Simulation summary

formula & space group & system & functional & result \\
\hline
B2 Co6 Ge1 & Immm & dilute Ir dopant & DFT-r2SCAN & heat of solution of Ir -0.08 eV; heat of solution of Ir at saturation 0.47 eV; change of volume by one atom of Ir 5.2 Å³ \\
beta-V$_2$N & - & dilute Ir dopant & DFT-r2SCAN & heat of solution of Ir 2.21 eV; heat of solution of Ir at saturation 2.85 eV; change of volume by one atom of Ir 2.7 Å³ \\
Al2 N3 Ti5 & R$\bar{3}$m & dilute Ir dopant & DFT-r2SCAN & heat of solution of Ir -0.86 eV; heat of solution of Ir at saturation 1.14 eV; change of volume by one atom of Ir -1.7 Å³ \\
Mo1 N1 Zr1 & P4/nmm & dilute Ir dopant & DFT-r2SCAN & heat of solution of Ir -0.67 eV; heat of solution of Ir at saturation 0.01 eV; change of volume by one atom of Ir -3.0 Å³ \\
Nb3B4 & Immm & dilute Ir solute & DFT-r2SCAN & heat of solution of Ir 0.86 eV; heat of solution of Ir at saturation 1.37 eV; change of volume by one atom of Ir -2.5 Å³ \\
N4 Sc1 Zr5 & C2/m & dilute Ir dopant & DFT-r2SCAN & heat of solution of Ir 1.76 eV; heat of solution of Ir at saturation 3.81 eV; change of volume by one atom of Ir 17.4 Å³ \\
C54-TiSi$_2$ & - & dilute Ir dopant & DFT-r2SCAN & heat of solution of Ir -0.88 eV; heat of solution of Ir at saturation 0.90 eV; change of volume by one atom of Ir -4.7 Å³; binding energy of Ir with a vacancy 0.76 eV \\
ScHf5N4 & C2/m & dilute Ir solute & DFT-r2SCAN & heat of solution of Ir 1.48 eV; heat of solution of Ir at saturation 3.82 eV; change of volume by one atom of Ir -0.3 Å³ \\
Nb2C & Pnma & dilute Ir solute & DFT-r2SCAN & heat of solution of Ir 0.76 eV; heat of solution of Ir at saturation 1.83 eV; change of volume by one atom of Ir -4.9 Å³ \\
ordered Hf$_{0.8}$Zr$_{0.2}$N & I4/m & dilute Ir dopant & DFT-r2SCAN & heat of solution of Ir 2.62 eV; heat of solution of Ir at saturation 3.05 eV; change of volume by one atom of Ir 5.9 Å³ \\
ordered TiGe$_{0.5}$Si$_{1.5}$ & C222$_1$ & dilute Ir dopant & DFT-r2SCAN & heat of solution of Ir -0.58 eV; heat of solution of Ir at saturation 1.11 eV; change of volume by one atom of Ir -4.3 Å³ \\
Mo2C & P-31m & dilute Ir solute & DFT-r2SCAN & heat of solution of Ir 1.03 eV; heat of solution of Ir at saturation 1.68 eV; change of volume by one atom of Ir -0.5 Å³ \\